Relaxed structures from a DFT study of these cases:
- a Si dangling bond (backed by three O) with added S near the interface of SiO2 on Si0.75Ge0.25(110) strained to Si
- a Si dangling bond (backed by three O) near the interface of SiO2 on Si0.75Ge0.25(110) strained to Si

They can include metastable forms and reference structures, such as a clean host or a free molecule. Learned potentials proposed many of the starting structures, and made any amorphous part.

A periodic cell (Ge24H5O73SSi128, charge -1), relaxed in HSE06:
231
Lattice="10.8886 0 0 0 11.5491 0 -0.1192 0.8476 31.2664" pbc="T T T"
Si 1.503 4.074 0.565
Si 7.961 6.089 0.643
Si 1.483 7.888 0.64
Si 1.518 0.313 0.66
Si 7.942 2.149 0.678
Si 2.852 6.008 0.732
Si 2.74 9.87 0.728
Si 2.911 2.197 0.81
Si 6.694 8.033 0.843
Si 8.067 9.934 0.783
Si 6.624 0.213 0.861
Si 6.701 4.13 0.855
Si 0.002 0.289 2.523
Si 9.496 2.189 2.491
Si 0.008 4.11 2.465
Si 9.494 6.021 2.47
Ge 0.017 7.948 2.558
Si 9.528 9.916 2.612
Si 3.989 9.902 2.718
Si 5.35 0.241 2.798
Si 4.063 2.182 2.814
Ge 5.418 4.126 2.829
Si 4.03 6.043 2.75
Ge 5.395 7.995 2.81
Si 8.16 2.186 4.484
Si 1.283 4.158 4.491
Si 8.207 6.042 4.499
Si 1.234 0.264 4.553
Si 6.786 0.282 4.627
Si 2.664 6.044 4.625
Si 1.295 7.939 4.608
Ge 8.189 9.899 4.604
Ge 2.611 2.195 4.655
Si 6.867 4.128 4.677
Si 6.828 7.94 4.682
Ge 2.641 9.897 4.653
Si 10.852 0.24 6.518
Ge 9.467 2.165 6.49
Ge -0.02 4.148 6.496
Si 4.083 6.041 6.514
Si 9.5 6.089 6.466
Si -0.024 7.979 6.549
Si 5.459 0.253 6.564
Ge 4.078 2.205 6.596
Si 5.472 4.144 6.562
Si 5.436 7.968 6.576
Si 4.085 9.894 6.571
Si 9.514 9.886 6.582
Ge 8.123 6.063 8.419
Ge 1.349 0.265 8.474
Si 6.792 0.264 8.489
Si 2.704 2.221 8.535
Si 8.125 2.188 8.471
Si 1.337 4.105 8.479
Si 6.775 4.101 8.496
Ge 2.719 6.051 8.478
Si 1.339 7.997 8.473
Si 6.749 8.008 8.528
Si 2.742 9.871 8.505
Si 8.147 9.897 8.496
Si 9.49 2.187 10.389
Si -0.01 4.085 10.403
Si 4.08 6.09 10.43
Ge 9.547 6.064 10.39
Si 0.021 8.024 10.425
Si 9.515 9.902 10.409
Si -0.033 11.821 10.437
Ge 5.406 11.815 10.441
Si 4.012 2.203 10.466
Ge 5.418 4.126 10.461
Si 5.434 7.989 10.481
Si 4.037 9.86 10.471
Si 8.136 2.194 12.312
Si 1.321 4.104 12.34
Ge 2.678 6.071 12.347
Si 2.678 2.19 12.389
Si 6.788 4.096 12.41
Ge 8.14 6.058 12.376
Si 1.308 8.027 12.399
Si 6.748 7.998 12.436
Si 2.71 9.903 12.415
Ge 8.168 9.903 12.383
Si 1.347 11.806 12.354
Si 6.779 11.838 12.393
Ge 9.526 2.221 14.238
Si 4.061 2.176 14.289
Si 5.428 4.075 14.322
Si 0.013 4.159 14.281
Ge 4.108 6.075 14.32
Si 9.536 6.071 14.295
Si -0.022 7.987 14.347
Ge 0.024 11.784 14.346
Si 5.419 11.829 14.307
Si 5.433 8.045 14.395
Si 4.033 9.925 14.383
Si 9.49 9.869 14.372
Si 1.469 4.105 16.127
Si 2.791 2.177 16.247
Ge 8.201 2.195 16.25
Si 2.735 6.043 16.248
Ge 8.07 6.065 16.173
Si 6.753 11.831 16.234
Si 6.741 4.095 16.255
Si 8.082 9.919 16.255
Si 1.371 11.858 16.328
Ge 1.31 7.98 16.357
Si 6.692 8.033 16.395
Si 2.72 9.93 16.373
Si 0.188 4.204 18.031
Si 9.516 5.947 18.02
Si 9.677 2.331 18.149
Si 4.124 2.19 18.197
Si 5.452 4.118 18.231
Si 4.039 5.999 18.187
Si 10.652 7.982 18.232
Si 9.424 9.995 18.158
Si 5.459 11.805 18.195
Si -0.01 11.825 18.254
Si 5.285 7.956 18.382
Si 4.004 9.988 18.384
O 8.631 2.761 19.339
O 8.597 5.506 19.313
H 3.194 2.177 19.362
O 1.043 4.347 19.441
O 3.078 6.011 19.514
O 8.565 10.166 19.549
O 6.459 11.752 19.491
O 6.401 4.111 19.579
O 0.867 11.6 19.625
O 6.062 7.675 19.816
O 3.129 10.302 19.752
Si 7.982 4.131 19.915
Si 1.903 5.345 20.391
Si 0.267 7.924 20.513
Si 7.448 10.908 20.454
Si 1.774 10.656 20.588
O 0.995 6.544 20.97
O 1.084 9.246 20.953
H 9.84 7.967 21.172
O 6.671 9.735 21.237
Si 6.126 8.222 21.342
O 8.343 4.129 21.454
O 8.078 11.963 21.487
O 2.514 4.516 21.607
O 4.667 8.283 22.045
O 1.937 11.425 21.981
O 7.021 7.242 22.28
O 3.035 2.092 22.485
O 4.941 3.922 22.498
Si 3.346 3.663 22.672
Si 8.738 4.591 22.933
Si 7.692 0.818 23.024
O 6.588 1.989 23.02
O 9.187 6.15 23.014
Si 2.08 0.978 23.163
O 9.965 3.704 23.461
Si 8.106 7.262 23.509
O 0.699 1.667 23.648
Si 6.065 3.407 23.571
O 7.353 4.372 23.746
Si 4.498 8.372 23.661
O 8.47 8.826 23.718
O 7.086 11.051 23.658
O 9.032 1.267 23.772
O 3.307 9.366 24.052
Si 10.203 2.275 24.193
O 2.888 4.028 24.185
O 4.06 6.897 24.196
O 5.897 8.859 24.309
Si 7.289 9.703 24.476
O 2.759 11.86 24.467
O 5.301 3.434 24.991
O 7.799 6.79 25.047
H 0.568 9.281 24.994
O 0.96 10.151 25.041
Si 2.564 10.373 25.079
Si 3.825 3.815 25.5
Si 3.492 6.694 25.703
O 10.129 2.538 25.794
O 1.889 6.968 25.768
O 7.671 9.94 26.007
O 10.226 7.156 26.175
S 5.944 0.932 26.254
O 3.841 5.231 26.27
Si 8.761 6.456 26.303
O 9.047 4.868 26.352
O 3.193 2.706 26.464
O 4.238 7.764 26.609
O 3.148 10.156 26.581
Si 0.767 7.07 26.923
Si 9.482 3.439 26.971
Si 6.701 10.837 27.037
Si 4.155 9.172 27.386
O 5.62 9.724 27.55
O 8.069 7.02 27.645
O 8.197 2.804 27.711
O 1.419 1.335 27.831
O 1.015 8.38 27.824
Si 2.686 2.323 27.928
O 0.907 5.847 27.946
O 10.543 3.634 28.181
O 7.553 10.983 28.437
O 9.938 12.065 28.606
O 2.224 3.685 28.693
O 9.731 9.469 28.743
Si 0.842 4.505 28.815
O 3.77 1.565 28.853
O 3.743 8.736 28.912
O 7.494 4.952 29.035
Si 7.421 6.545 29.031
Si 0.405 9.217 29.046
Si 0.603 12.144 28.998
Si 7.517 3.352 29.058
Si 8.969 10.858 29.092
O 5.979 2.925 29.203
O 5.889 7.048 29.156
O 1.175 10.636 29.17
Si 4.823 2.103 29.936
Si 4.736 7.915 29.891
O 8.308 7.041 30.315
O 0.725 1.344 30.433
O 8.365 2.892 30.381
O 0.59 4.858 30.38
O 0.552 8.501 30.492
O 8.882 10.916 30.716
O 5.503 0.925 30.814
O 3.807 6.897 30.75
O 5.48 8.955 30.884
H 3.586 10.75 30.875
O 4.001 3.059 30.961
H 5.591 5.005 31.025

A periodic cell (Ge24H5O73SSi128, net moment 1 μB), relaxed in HSE06:
231
Lattice="10.8886 0 0 0 11.5491 0 -0.1192 0.8476 31.2664" pbc="T T T"
Si 1.521 4.088 0.565
Si 7.974 6.098 0.648
Si 1.515 0.317 0.664
Si 7.952 2.17 0.694
Si 2.877 6.023 0.72
Si 1.499 7.894 0.671
Si 2.749 9.881 0.742
Si 2.911 2.201 0.811
Si 8.075 9.939 0.819
Si 6.641 0.226 0.869
Si 6.703 4.145 0.864
Si 6.707 8.042 0.86
Si 0.009 0.299 2.53
Si 9.509 2.202 2.499
Si 0.023 4.123 2.466
Si 9.503 6.027 2.476
Ge 0.025 7.952 2.574
Si 9.544 9.924 2.632
Si 4.041 6.045 2.745
Si 4 9.909 2.727
Si 5.36 0.247 2.8
Si 4.067 2.184 2.812
Ge 5.422 4.128 2.838
Ge 5.4 7.997 2.817
Si 8.169 2.192 4.491
Si 1.292 4.162 4.495
Si 8.213 6.045 4.504
Si 1.243 0.269 4.559
Si 6.795 0.288 4.632
Si 2.672 6.047 4.622
Si 1.305 7.943 4.619
Ge 8.193 9.902 4.615
Ge 2.618 2.2 4.658
Si 6.874 4.13 4.683
Si 6.836 7.943 4.687
Ge 2.649 9.902 4.659
Si 10.857 0.241 6.521
Ge 9.474 2.166 6.497
Ge -0.014 4.149 6.499
Si 4.088 6.042 6.514
Si 9.505 6.089 6.471
Si 5.464 0.255 6.568
Ge 4.084 2.207 6.6
Si 5.477 4.145 6.566
Si -0.02 7.979 6.556
Si 5.44 7.969 6.579
Si 4.091 9.896 6.577
Si 9.52 9.887 6.59
Ge 8.127 6.061 8.423
Ge 1.353 0.264 8.477
Si 6.796 0.263 8.493
Si 2.707 2.22 8.537
Si 8.127 2.187 8.474
Si 1.341 4.104 8.482
Si 6.779 4.099 8.499
Ge 2.722 6.049 8.478
Si 1.343 7.995 8.478
Si 6.753 8.005 8.529
Si 2.745 9.87 8.508
Si 8.149 9.896 8.5
Si 9.492 2.183 10.391
Si -0.009 4.08 10.404
Si 4.082 6.085 10.431
Ge 9.55 6.06 10.395
Si 0.022 8.019 10.428
Si 9.517 9.897 10.412
Si -0.032 11.816 10.437
Ge 5.407 11.811 10.444
Si 4.014 2.199 10.468
Ge 5.418 4.122 10.461
Si 5.434 7.985 10.48
Si 4.039 9.856 10.473
Si 8.135 2.188 12.312
Si 1.322 4.097 12.342
Ge 2.676 6.064 12.347
Si 2.678 2.183 12.39
Si 6.787 4.089 12.41
Ge 8.138 6.05 12.378
Si 1.308 8.02 12.401
Si 6.747 7.99 12.433
Si 2.709 9.896 12.414
Ge 8.166 9.896 12.383
Si 1.347 11.8 12.353
Si 6.779 11.831 12.398
Ge 9.525 2.212 14.237
Si 4.058 2.166 14.292
Si 0.011 4.15 14.282
Si 5.424 4.066 14.32
Ge 4.104 6.064 14.322
Si 9.534 6.061 14.298
Si -0.026 7.977 14.346
Ge 0.02 11.775 14.341
Si 5.418 11.82 14.313
Si 5.428 8.034 14.388
Si 4.032 9.916 14.381
Si 9.487 9.86 14.371
Si 1.465 4.093 16.129
Si 2.784 2.163 16.247
Ge 8.198 2.185 16.248
Si 6.74 4.084 16.25
Ge 8.068 6.054 16.177
Si 6.751 11.82 16.242
Si 2.73 6.03 16.252
Si 8.076 9.906 16.252
Si 1.363 11.844 16.324
Ge 1.306 7.968 16.353
Si 6.687 8.021 16.383
Si 2.712 9.918 16.366
Si 0.183 4.192 18.031
Si 9.512 5.934 18.025
Si 9.673 2.318 18.145
Si 4.119 2.176 18.196
Si 5.449 4.101 18.22
Si 4.037 5.98 18.188
Si 10.651 7.97 18.229
Si 9.412 9.975 18.156
Si -0.024 11.81 18.244
Si 5.45 11.789 18.199
Si 5.279 7.942 18.36
Si 3.994 9.972 18.373
O 8.605 5.488 19.332
H 3.194 2.168 19.367
O 8.633 2.738 19.351
O 1.032 4.34 19.448
O 3.098 5.975 19.535
O 8.541 10.129 19.55
O 6.429 11.718 19.519
O 6.398 4.094 19.574
O 0.854 11.589 19.618
O 3.12 10.281 19.749
O 6.081 7.67 19.792
Si 7.977 4.11 19.907
Si 1.898 5.334 20.392
Si 0.269 7.919 20.506
Si 7.429 10.865 20.453
Si 1.763 10.647 20.572
O 1.007 6.545 20.974
O 1.071 9.246 20.97
H 9.842 7.952 21.17
Si 6.118 8.188 21.318
O 6.668 9.705 21.282
O 8.306 4.098 21.461
O 8.067 11.906 21.506
O 2.477 4.496 21.627
O 4.648 8.232 22.009
O 1.934 11.438 21.96
O 6.995 7.206 22.281
O 3.056 2.087 22.545
O 4.925 3.946 22.503
Si 3.33 3.67 22.687
Si 8.726 4.581 22.92
Si 7.688 0.821 23.009
O 6.587 1.995 23.015
O 9.188 6.138 22.993
Si 2.066 0.967 23.154
Si 6.059 3.42 23.546
O 9.949 3.699 23.464
Si 8.108 7.248 23.475
Si 4.472 8.335 23.614
O 8.444 8.835 23.645
O 0.695 1.666 23.657
O 7.025 11.114 23.746
O 9.028 1.256 23.768
O 7.343 4.381 23.757
O 3.257 9.304 24.001
Si 10.195 2.272 24.189
O 2.893 4.049 24.208
O 4.097 6.867 24.203
O 5.857 8.88 24.265
Si 7.262 9.681 24.4
O 2.71 11.795 24.458
H 0.476 9.192 24.776
O 0.856 10.06 24.906
O 5.298 3.355 24.977
O 7.835 6.825 25.036
Si 2.452 10.29 24.998
Si 3.84 3.806 25.505
Si 3.546 6.684 25.717
O 10.105 2.531 25.794
O 1.946 6.959 25.792
O 7.654 9.887 25.953
O 10.266 7.16 26.156
O 3.91 5.22 26.283
Si 8.794 6.475 26.295
S 6.463 1.174 26.372
O 9.056 4.881 26.359
O 3.237 2.676 26.469
O 2.984 10.082 26.521
O 4.297 7.785 26.602
Si 0.798 7.058 26.923
Si 9.49 3.451 26.973
Si 6.821 10.778 27.03
Si 4.087 9.21 27.321
O 5.44 10.037 27.287
O 8.104 7.052 27.634
O 8.19 2.817 27.718
O 1.425 1.322 27.833
Si 2.693 2.31 27.933
O 0.907 5.812 27.918
O 1.052 8.345 27.852
O 10.541 3.616 28.19
O 7.571 10.854 28.448
O 9.93 12.028 28.598
O 2.229 3.672 28.682
O 3.81 1.553 28.823
Si 0.846 4.493 28.819
O 9.757 9.428 28.755
O 3.826 8.833 28.877
O 7.469 4.983 28.991
Si 7.44 6.58 29.02
Si 0.603 12.13 28.999
Si 7.517 3.391 29.077
O 5.918 7.125 29.112
Si 0.437 9.191 29.065
Si 9.006 10.807 29.13
O 5.987 2.919 29.18
O 1.182 10.624 29.155
Si 4.832 2.106 29.941
Si 4.764 7.966 29.881
O 8.32 7.045 30.311
O 0.715 1.33 30.429
O 8.373 2.938 30.384
O 0.604 4.861 30.374
O 0.577 8.497 30.513
O 3.804 6.955 30.704
O 8.881 10.9 30.729
O 5.533 0.934 30.802
O 3.992 3.057 30.941
O 5.513 8.991 30.877
H 3.584 10.761 30.878
H 5.605 5.017 31.019
